DFT results

MgCuAu4Zn2 (R-3m); r2SCAN; atomic volume 15.7 A^3/atom
Ag1 Be2 F6 Tl1 (C2/c, No. 15); r2SCAN+SOC; VB spin splitting 0.00 meV; linear spin-splitting coefficient for holes 0.00 eV Å; spin-orbit-induced spin splitting in the conduction band 0.00 meV; spin-splitting coefficient α for conduction electrons 0.00 eV Å
La1 N1 Pt1 Si1 (P4/nmm, No. 129); r2SCAN; shortest Si–N bond length 1.73 Å; shortest La–N bond length 2.43 Å; shortest Pt–Si bond length 2.43 Å
Bi3 C1 Zr5 (P6₃/mcm, No. 193); r2SCAN; ρλ figure of merit along the worst transport axis 41.0 ×10⁻¹⁶ Ω m²
C₁₀H₄N₂S₂ (P-1, No. 2); r2SCAN+rVV10; magnitude of C_Q(S) 29.3 MHz; highest zero-field quadrupole resonance frequency of the S nuclei 15.6 MHz
Ca2 Ge4 Pd3 Si1 (P-4m2, No. 115); r2SCAN; electron occupation of the 4d subshell per palladium atom 9.3; occupied Pd 4d band centre relative to E_F -3.63 eV; electron occupation of the 4s subshell per germanium atom 1.5; occupied Ge 4s band centre relative to E_F -8.76 eV; electron occupation of the 4p subshell per germanium atom 3.0; occupied Ge 4p band centre relative to E_F -3.43 eV
As1 Ni1 O6 Sr2 (Fm-3m, No. 225); r2SCAN+U; highest zero-field quadrupole resonance frequency of the O nuclei 1.80 MHz
Ag1 Au2 Mg1 Zn2 (P-3m1, No. 164); r2SCAN; E_f -0.32 eV per atom
Ag8 Al2 Ga1 (C2/m, No. 12); r2SCAN; E_f -0.02 eV per atom
CaSn2Te4 (Cmcm), 119Sn Mössbauer spectrum; r2SCAN+rVV10; δ(Sn) relative to CaSnO₃ or SnO₂ 3.10 mm/s; nuclear quadrupole splitting of Sn 0.97 mm/s; V_zz(Sn) -11.7 ×10²¹ V/m²; tin electric field gradient (EFG) asymmetry parameter 0.06
Mg1 Pd6 Pt5 (Cmmm, No. 65); r2SCAN; unscreened free-carrier plasma energy ħω_p 4.65 eV; minimum principal-axis bare plasma energy ħω_p,min 4.16 eV; ħω of the lowest plasmon 22.32 eV; −ε_1/ε_2 at 633 nm 0.98; solar absorptivity of the opaque material 24 %; fraction of daylight transmitted by a 10-nm-thick film 22 %
Gd1 I6 Li1 Na2 (C2, No. 5); r2SCAN+rVV10; hole mass 8° off the bc-plane normal 1.4 m₀; hole eff. mass (b direction) 1.7 m₀; hole effective mass at 8° from the c axis 2.3 m₀
Al1 C1 Ga1 Y2 (P4/mmm, No. 123); r2SCAN; spectral reflectance R(λ) at 450 nm 54 %; spectral reflectance R(λ) at 550 nm 56 %; spectral reflectance R(λ) at 633 nm 61 %; spectral reflectance R(λ) at 650 nm 61 %
Ga3 Hf4 Zn1 (Pmm2, No. 25); r2SCAN; real relative permittivity (n² − k²) at 633 nm -2.9; ε_2 at 633 nm 13
HgS (I-43m); r2SCAN+SOC; r2SCAN band gap with spin-orbit coupling 0.42 eV; vs measured: HgS (trigonal): band gap 2.0 eV (approximate value)
Ge4 Mn1 Pt3 Sr2 (P-4m2, No. 115); r2SCAN; unscreened plasma frequency 4.26 eV; rms band velocity at the Fermi level 5.93 ×10⁵ m/s; product of resistivity and mean free path 16.5 ×10⁻¹⁶ Ω m²; minimum plasma frequency 2.13 eV; maximum plasma frequency 5.00 eV; product of bulk resistivity and mean free path (ρ_0λ) along the optimal axis 12.1 ×10⁻¹⁶ Ω m²
Bi2 Gd2 O7 (Fd-3m, No. 227); r2SCAN; ⟨μ_spin(Gd)⟩ including induced moments 6.48 Bohr magnetons
Cu1 Ni2 Pd5 (I4/mmm, No. 139); r2SCAN; E_f 0.05 eV per atom
Fe1 Mn1 Sb1 Ti1 (F-43m, No. 216); r2SCAN; Im ε_inter at ħω = 3 eV 12; Im ε_inter at ħω = 5 eV 10
Cl6 Sr2 V1 (P2₁/c, No. 14); r2SCAN+U+rVV10; ⟨μ_spin(V)⟩ including induced moments 3 Bohr magnetons
Al1 Ga1 Zr1 (Pnma, No. 62); r2SCAN; volume-normalised absorption cross-section of a small spherical particle in water over 400–700 nm 11 μm²/μm³; volume-normalised absorption cross-section of a small spherical particle in water over 700–1350 nm 4.3 μm²/μm³
Br6 Cd1 Mg1 Sr1 (P-31c, No. 163); r2SCAN+rVV10; electron occupation of the 4d subshell per cadmium atom 10; DOS-weighted average of E − E_VBM over occupied Cd 4d states -6.89 eV; electron occupation of the 4p subshell per bromine atom 5.7; DOS-weighted average of E − E_VBM over occupied Br 4p states -1.24 eV
C3 Ga3 Mn4 Y2 (C2, No. 5); r2SCAN; avg. Bader vol. (Y) 14.0 Å³; avg. Bader vol. (Mn) 10.9 Å³; avg. Bader vol. (Ga) 19.1 Å³; avg. Bader vol. (C) 11.6 Å³
B1 Ga1 H5 N1 O9 P2 (P2₁/c, No. 14); r2SCAN; energy above hull (E_hull) 0.0 meV atom⁻¹; crystal binding energy relative to isolated atoms 4.85 eV per atom; density 2.79 g/cm³
Cl6 Li1 Mn1 Sr1 (C2, No. 5); r2SCAN+U+rVV10; calculated minimum vertical gap between the valence and conduction bands 0.74 eV
Co5 Zn4 (I4/mmm, No. 139); r2SCAN; Fermi-level density of states 0.58 per eV per atom
Br6 Ge1 Hg1 Rb2 (R-3, No. 148); r2SCAN+rVV10; energy above hull (E_hull) 31 meV atom⁻¹; crystal binding energy relative to isolated atoms 2.68 eV per atom; density 4.71 g/cm³; SOC-corrected formation energy -1.137 eV per atom
As3 H2 Li1 O9 (P2₁/c, No. 14); HSE06; calculated minimum vertical gap between the valence and conduction bands 5.23 eV; calculated band gap with SOC 5.23 eV
CaSc2Mg (P4mm); r2SCAN; avg. Bader vol. (Ca) 18.6 Å³; avg. Bader vol. (Sc) 27.4 Å³; avg. Bader vol. (Mg) 33.8 Å³
Au1 Ca8 Pd2 (Cm, No. 8); r2SCAN; V_zz(Pd) -7.49 ×10²¹ V/m²; palladium electric field gradient (EFG) asymmetry parameter 0.46; magnitude of C_Q(Pd) 119 MHz; highest zero-field quadrupole resonance frequency of the Pd nuclei 34.5 MHz
Nb1 O12 P4 (C2/c, No. 15); r2SCAN; V_zz(Nb) 6.26 ×10²¹ V/m²; niobium electric field gradient (EFG) asymmetry parameter 0.04; magnitude of C_Q(Nb) 48.4 MHz; highest zero-field quadrupole resonance frequency of the Nb nuclei 8.07 MHz
P6 Rh7 Sr4 (Im-3m, No. 229); r2SCAN; average net Bader charge per Sr atom 1.36 e; average net Bader charge per Rh atom -0.30 e; average net Bader charge per P atom -0.56 e